Calculated properties

Within DFT (PBE), trigonal GaY2N3 in P3m1 is found to have a conduction-band effective mass of 0.20 mₑ.

Within DFT-LDA, BaGa2O4 in Cc is found to have a conduction-band effective mass of 0.36 mₑ.

Within DFT (PBEsol), tetragonal SnSi7 in I-42m is found to have a conduction-band effective mass of 0.26 mₑ.

Within DFT (r2SCAN), a two-dimensional (2D) nanosheet of Sc2BiSbSe4Te2 (remark: doubtful) is found to have a conduction-band effective mass of 0.73 mₑ.

Within PBEsol+U, pre-perovskite PbTiO3 in I4/m is found to have a conduction-band effective mass of 2.32 mₑ.

PbSnSSe in Amm2 (-3% uniaxial strain along [100]) was studied in DFT-LDA, where its conduction-band effective mass equals 0.20 mₑ.

Within DFT (PBEsol), hexagonal Zn3VN3 in P63/mmc is found to have a conduction-band effective mass of 0.14 mₑ.

tetragonal Al4P2AsSb in P-42m was studied in DFT (r2SCAN), where its conduction-band effective mass equals 0.24 mₑ.

Within DFT (PBE), tetragonal Ga2PAs in P-4m2 is found to have a conduction-band effective mass of 0.05 mₑ.

triclinic Al5GaWO12 in P1 was studied in DFT (PBE) (remark: doubtful), where its conduction-band effective mass equals 3.21 mₑ.

rhombohedral LaYCr2O6 in R3 (at 5 GPa) was studied in LDA+U (remark: doubtful), where its conduction-band effective mass equals 1.11 mₑ.

Within PBE+D3, monoclinic Li2N2S3O3 in C2 is found to have a conduction-band effective mass of 1.27 mₑ.